With r2SCAN+rVV10 shifted to the HSE06 gap, we obtain for Rb2NbSCl5 in I4mm a refractive index at long wavelengths of 1.98, an electronic permittivity of 3.90, a refractive index at 589 nm of 2.07, a birefringence at long wavelengths of 0.191, a birefringence at 589 nm of 0.252 and a Abbe number of 12.